First-principles data

compound & case & method & remark & result \\
\hline
OSG (SiCOH) with a Si-CH$_{2}$-Si to Si-O-Si ratio of 1:3 (Si$_{32}$C$_{16}$O$_{48}$H$_{32}$ cell) & reaction Si-C + H2S → Si-SH + H-C of one molecule with one Si-C bond, one representative site, d(Si–C) = 1.85 Å, attacked Si bound to 2 O + 2 C, leaving C to 2 H + 2 Si, ∠Si–C–X = 110°, 110°, 111° & rev-vdW-DF2 on r²SCAN+rVV10 geometries & not checked against measurements; the glass is a bond-switching model & energy of the pre-reaction complex relative to the gas-phase molecule and the bare glass -0.57 eV \\
amorphous In-Ga-Zn oxide (In:Ga:Zn = 5:1:6) & O atom (bonded to 3 In and 1 Ga; 3.34 Å from the defect) at an O vacancy with one H 2.6 Å away (charge -1; as H on metal; the missing O was bonded to 2 In and 2 Zn; the metals nearest to the vacant site are In at 1.6 Å, In at 1.9 Å, Zn at 2.6 Å, Zn at 2.7 Å and Zn at 2.9 Å) & HSE06 on r²SCAN geometries & such values missed their lab check; a learned potential made the glass; it may ionize in a larger cell; metals trap two of the electrons, and in HSE06 such forms are almost never as stable as charge +1; the sign means little, as η is near 1 & ¹⁷O quadrupolar coupling constant C_Q 3.12 MHz \\
In-Ga-Zn oxide (amorphous, 4:1:1 metal atomic ratio) & In atom (bonded to 6 O; 3.84 Å from the defect) at an O vacancy holding one H (charge +1; as H on metal; the missing O was bonded to 4 In; nearest metals In at 2.1 Å, In at 2.2 Å, In at 2.3 Å, In at 2.8 Å and In at 3.8 Å) & HSE06 on r²SCAN geometries & such values missed their lab check, which had only other elements; a learned potential made the glass & indium-115 quadrupolar coupling C_Q 240 MHz \\
the reaction TiF3* → TiF2* + F* on Si/Ti-terminated Ti5Si3(0001) & - & rev-vdW-DF2 & this method missed its lab check; the program warned about an electronic state & intrinsic activation energy of the surface step, from the adsorbed reactant 0.59 eV \\
cubic diamond (C) & Y$_{\mathrm{C}}$, spin state with total moment 1 μB for defect charge +2 and 0 μB for defect charge +1 & DD-r²SCAN & may be a broken-symmetry spin state; the spin is unsure; such values missed their lab check & luminescence band width at 0 K for capture of an electron by the defect with charge +2 0.13 eV \\
a-InGaO (In:Ga = 1:5) & O atom (bonded to 1 In and 2 Ga; 3.81 Å from the defect) at an O vacancy holding one H (charge +1; as H on metal; the missing O was bonded to 3 Ga; nearest metals Ga at 1.8 Å, Ga at 1.9 Å, Ga at 2.2 Å, Ga at 3.6 Å and Ga at 3.8 Å) & DFT-r2SCAN & such values missed their lab check; a learned potential made the glass & ¹⁷O quadrupolar coupling constant C_Q 4.89 MHz; EFG asymmetry parameter η 0.46 \\
(001)-oriented anatase TiO$_{2}$ after surface hydroxylation (4.7 × 10¹⁴ terminal OH groups/cm²) & surface Ti atom (bonded to 5 O, and to F of the adsorbate; 1.7 Å below the adsorbate-free surface's top heavy atom; one of 2 alike) beside intact adsorbed SiF4, surface coverage 0.78 nm⁻² & HSE06 ΔSCF on r²SCAN+rVV10 geometries & its lab check passed, but had no case like this; the real surface's full reconstruction is left out; its calibration, in a metal, may not carry over; less sure for a transition metal in a compound & Ti 2p3/2 core-level binding energy (CLBE, from the surface's pre-adsorption vacuum level, aligned to one measured peak) 463.91 eV \\
α-cristobalite SiO$_{2}$(101) with a single-silanol density of 4.9 nm⁻² & band of the Si-O stretch of OH bonded to Hf and Si (one mode per cell) at the reacting site after the step O-HfCl3* + glycol → O-HfCl2(OCH2CH2OH)* + HCl (earlier: HfCl4 binds at O-H and loses Cl as HCl), cell area 1.6 nm² & r²SCAN+rVV10 & not checked against measurements; the product may have lower forms & infrared band strength per cell for out-of-plane polarisation 30 km/mol \\